Computed values

wurtzite CdS [P63mc], +3% uniaxial deformation along [0001]
functional: Stillinger-Weber (force field)
strain energy Es: 7.580 meV/atom
axial stress under uniaxial loading (tensile positive): 3.258 GPa

L12 Rh3Ti, +1.5% uniaxial deformation along [001]
functional: PET-OMAD-S (machine-learned potential)
strain energy Es: 2.274 meV/atom
axial stress under uniaxial loading (tensile positive): 3.579 GPa

monoclinic Sb4Se4TeS [P2/m], (001) biaxial strain, ε = -0.5%
functional: LDA
strain energy Es: 0.386 meV/atom
direction-averaged in-plane stress σip (positive for tension): -0.451 GPa

InGeSbSe4 [R3m], +2.25% shear strain between [11-20] and [0001]
functional: r2SCAN+rVV10
strain energy Es: 0.664 meV/atom
σ_shear: 0.370 GPa

rhombohedral Al2Ga5P3Sb4 [R3m], (0001) biaxial strain, ε = -1.5%
functional: r²SCAN
strain energy Es: 5.265 meV/atom
direction-averaged in-plane stress σip (positive for tension): -2.293 GPa

orthorhombic AlGa4P4Sb [Imm2], (001) biaxial strain, ε = -1%
functional: LDA
strain energy Es: 1.786 meV/atom
direction-averaged in-plane stress σip (positive for tension): -1.371 GPa

hexagonal InScS2 [P63/mmc], -4.5% biaxial (0001) strain at constant perpendicular cell length
functional: N12
strain energy Es: 37.60 meV/atom
direction-averaged in-plane stress σip (positive for tension): -6.575 GPa

tetragonal CuTiHf [I4mm], +3% uniaxial deformation along [100]
functional: PET-OMat-S (machine-learned potential)
strain energy Es: 5.449 meV/atom
axial stress under uniaxial loading (tensile positive): 3.365 GPa

tetragonal AlCuMg2Se4 [I-42m], (100) biaxial strain, ε = -3%
functional: r2SCAN+D4+SOC
strain energy Es: 8.765 meV/atom
direction-averaged in-plane stress σip (positive for tension): -2.025 GPa

cubic SnCoMnTi [F-43m], (001) biaxial strain, ε = +1.5%
functional: LAK
strain energy Es: 7.089 meV/atom
direction-averaged in-plane stress σip (positive for tension): 5.224 GPa

α-quartz SiO2 [P3221], (0001) biaxial strain, ε = -1%
functional: r²SCAN
strain energy Es: 0.772 meV/atom
direction-averaged in-plane stress σip (positive for tension): -0.988 GPa

Sr3V2O8 [R-3m], -1.5% biaxial strain in the (10-10) plane
functional: GGA-PBEsol
strain energy Es: 3.634 meV/atom
direction-averaged in-plane stress σip (positive for tension): -2.869 GPa